{"formula": "CrK2O9Si3", "sg": "P1", "xc": "r²SCAN", "calculated gap between occupied and unoccupied bands at the sampled k-points (may overestimate the band gap, reported as 0 below 0.1 eV) [eV]": 0.52}
{"formula": "Eu4GaLi4Sn3", "sg": "P6_3mc", "xc": "PBE+U", "calculated gap between occupied and unoccupied bands at the sampled k-points (may overestimate the band gap, reported as 0 below 0.1 eV) [eV]": 0.00}
{"formula": "Tl14Mn2O9", "sg": "P3", "xc": "r²SCAN", "calculated gap between occupied and unoccupied bands at the sampled k-points (may overestimate the band gap, reported as 0 below 0.1 eV) [eV]": 0.88}
{"formula": "Gd3Al2Ge2", "sg": "Cmcm", "xc": "PBE+U", "calculated gap between occupied and unoccupied bands at the sampled k-points (may overestimate the band gap, reported as 0 below 0.1 eV) [eV]": 0.00}